OH-terminated amorphous SiO2 (4.1 OH nm⁻²), reaction RuCpEt(CO)2 → Ru(C5H5)Et(CO)* + CO (RuCpEt(CO)2 = dicarbonyl(cyclopentadienyl)(ethyl)ruthenium) at a full inhibitor layer of acetic acid (bound by AcOH + OH* → C2H3O2* + H2O; 3.4 per nm²), less one molecule per cell,, surface cell area 1.45 nm² / optB88-vdW//r2SCAN+rVV10 (remark: not checked against measurements; an unconfirmed saddle; one patch of a glass that a learned potential made; the slab has a lower form) / transition-state energy relative to the separated reactants: 1.29 eV / ΔE‡ (from the adsorbed state): 2.20 eV / change in transition-state energy due to the inhibitor (inhibited − uninhibited, most favorable site on each): 0.27 eV
clean ruthenium (0001) surface, reaction Ru(tmm)(CO)3 → Ru(tmm)(CO)2* + CO* (Ru(tmm)(CO)3 = tricarbonyl(trimethylenemethane)ruthenium) at a full inhibitor layer of (3-aminopropyl)triethoxysilane (bound by APTES → SiC9H22NO3* + ½ H2; 1.3 per nm²), less one molecule per cell,, surface cell area 1.57 nm² / optB88-vdW//r2SCAN+rVV10 (remark: not checked against measurements; from a constrained structure, not a true saddle) / transition-state energy relative to the separated reactants: -3.30 eV / change in transition-state energy due to the inhibitor (inhibited − uninhibited, most favorable site on each): -0.15 eV
bare TiN(100) slab, MoCl5 adsorbed on a full inhibitor layer of 1,3-diisopropylimidazol-2-ylidene (bound by IiPr → C9H15N2* + ½ H2; 1.7 per nm²), less one molecule per cell,, surface cell area 1.78 nm² / r2SCAN+rVV10 (remark: its electronic state is in doubt) / d_min(Cl_molecule–Ti_surface): 2.43 Å / vertical distance of the precursor's Mo above the undisturbed layer's highest heavy atom: -2.2 Å / Bader net charge of the adsorbate: -1.63 e
OH-terminated amorphous HfO2 (6.7 OH nm⁻²), reaction [C6H6N]* + LaCp3 → C5H5* + [C6H6N]La(C5H5)2 (LaCp3 = tris(cyclopentadienyl)lanthanum) at a full inhibitor layer of aniline (bound by aniline + OH* → C6H6N* + H2O; 4.2 per nm²), surface cell area 1.19 nm² / rev-vdW-DF2//r2SCAN+rVV10 (remark: not checked against measurements; one patch of a glass that a learned potential made) / E(adsorbed products) − E(separated reactants): 0.51 eV / reaction energy from the separated reactants to the separated products: 1.84 eV
clean tungsten (110) surface, H2O adsorbed on a full inhibitor layer of 1-hexyne (bound by BuCCH → C6H9* + ½ H2; 5.4 per nm²), surface cell area 1.48 nm² / r2SCAN+rVV10 (remark: this method missed its lab check on layers' densities and losses) / E_ads of the molecule (negative = bound): -0.45 eV
clean platinum (111) surface, reaction Hf(NMe2)4 → C8H23HfN4* + H* (by C-H scission; Hf(NMe2)4 = tetrakis(dimethylamido)hafnium) at a full inhibitor layer of pyridine (bound by pyridine → C5H4N* + ½ H2; 4.2 per nm²), less one molecule per cell,, surface cell area 1.67 nm² / optB88-vdW//r2SCAN+rVV10 (remark: not checked against measurements) / transition-state energy relative to the separated reactants: 0.04 eV / ΔE‡ (from the adsorbed state): 1.12 eV / change in transition-state energy due to the inhibitor (inhibited − uninhibited, most favorable site on each): 2.96 eV / E(adsorbed products) − E(separated reactants): -0.71 eV
Si(100)-(2×1) surface with one NH2 and one H per dimer and all NH2 groups aligned on one side of the row, reaction MoCl5 → MoCl5* (in which the surface's Si-Si bond parts), 1.18 nm² periodic slab, gas held at 10 Pa / transition-state theory on optB88-vdW//r2SCAN+rVV10 (remark: r2SCAN+rVV10 missed its lab check on sticking probabilities; includes a rearrangement of the surface; the adsorbed molecule has a nearly broken bond; with estimated vibrations) / log10 k_fwd (k_fwd in s⁻¹, adsorbed reactant) at 250 °C: -0.7
clean copper (110) surface, reaction Ru(tmm)(CO)3 → Ru(CO)3* + tmm* (Ru(tmm)(CO)3 = tricarbonyl(trimethylenemethane)ruthenium) at a full inhibitor layer of aniline (bound by aniline → C6H6N* + ½ H2; 3.7 per nm²), 1.08 nm² periodic slab, gas held at 10 Pa / transition-state theory on optB88-vdW//r2SCAN+rVV10 (remark: not checked against measurements; a surface atom is drawn up, over an unknown barrier; from a constrained structure, not a true saddle; the final products' energy is unknown; with estimated vibrations) / log10 of the site-normalized net reaction rate in s⁻¹ at 150 °C, with competing channels neglected: -41.2 / log10 of the site-normalized net reaction rate in s⁻¹ at 250 °C, with competing channels neglected: -33.5 / log10 of the site-normalized net reaction rate in s⁻¹ at 350 °C, with competing channels neglected: -28.3
pair of bare Ru(0001) and, as its reference, amorphous TiO2 with 4.1 OH/nm², initial uptake of tris(acetylacetonato)ruthenium with no inhibitor, precursor supplied at 10 Pa / transition-state theory on optB88-vdW//r2SCAN+rVV10 (no better than guessing on published processes) (remark: r2SCAN+rVV10 missed its lab check on sticking probabilities; first steps on ideal surfaces, not a film's selectivity; one patch of a glass that a learned potential made; the limits are for a further step that takes 1 s or no time; this approach missed its lab check on selectivity; uptake on Ru(0001) may be too high; uptake on TiO2 may be too high) / lower limit of log_10[R_uptake(Ru(0001))/R_uptake(TiO2)] at 150 °C: 0.0 / upper end of the range of log10(rate on Ru(0001) / rate on TiO2) for uptake at 150 °C: 3.6
clean molybdenum (110) surface, reaction C2H5O* → C2H5* + O* at a full inhibitor layer of ethanol (bound by EtOH → C2H5O* + ½ H2; 5.9 per nm²), surface cell area 1.54 nm² / r2SCAN+rVV10 (remark: this method missed its lab check on layers' densities and losses; the products may lie far above their lowest places; the reference surface relaxed to a lower form) / reaction energy to the adsorbed products: -0.83 eV
Cu2O(100) with 5.6 bridging OH per nm² (a model of copper's native oxide), carrying the product of Ru(cymene)(chd) → C16H21Ru* + H* (by C-H scission, and then H2O leaves to the gas, taking the surface's OH with it), reaction Ru(cymene)(C6H7)* + H2 → RuH(C6H7)(cymene·H)*, 1.43 nm² periodic slab, gas held at 10 Pa / transition-state theory on r2SCAN+rVV10 (remark: not checked against measurements; a lower path may exist; the precursor's own reaction is doubtful; with estimated vibrations) / log₁₀ of the Arrhenius prefactor for the surface reaction starting from the adsorbed state, in s⁻¹, at 250 °C: 12.5 / log10 k_fwd (k_fwd in s⁻¹, adsorbed reactant) at 250 °C: -3.0